Within ωB97M-V//r²SCAN+rVV10, the reaction O-Sn(NMe2)3* + NH2 → O-Sn(NMe2)2(NMeCH2)* + NH3 (hydrogen abstraction by a radical; following O-H* + Sn(NMe2)4 → O-Sn(NMe2)3* + HNMe2; the grafted Sn is bonded to one O of the surface) on α-cristobalite SiO2(101) with 4.9 single silanols per nm² (1.63 nm² cell) (remark: not checked against measurements) is found to have an adsorption energy before reaction (negative if bound) of -0.01 eV, a reaction energy (from the separated reactants to the separated products) of -0.81 eV, a reaction energy (from the separated reactants to the adsorbed products, before desorption) of -1.37 eV and a desorption energy of the gaseous product of 0.56 eV.
The reaction Ge2H6(g) → GeH3* + GeH3* (dissociative adsorption) at two bonded surface atoms (bare Si and bare Si) on otherwise hydrogen-covered silicon (110) surface (slab model with a 1.25 nm² lateral cell) was studied in HSE06-D3(BJ)//r²SCAN+rVV10 with a ωB97M-V cluster correction (remark: not checked against measurements), where its adsorption energy before reaction (negative if bound) equals -0.59 eV.